Task: estimate the result of a mean-field microkinetic model on rev-vdW-DF2 (worse than guessing on published processes) for thermal ALD of RhAl on Al/Rh-terminated RhAl(110) from [RhCl(CO)2]2, then Al(CH3CH(CH2)CH3)3 (doses: 10 Pa for 2 s then 100 Pa for 10 s, with 5 s purges) (remark: this model missed its lab check; growth from the precursor alone may be false; the model has no sink for the precursor's carbon, so any that stays limits growth; self-limited growth, with solid Al2O3 favoured).
Answer: net growth per cycle (GPC) of Al at 100 °C 1.1 atoms/nm² and net growth per cycle (GPC) of Rh at 100 °C 1.1 atoms/nm²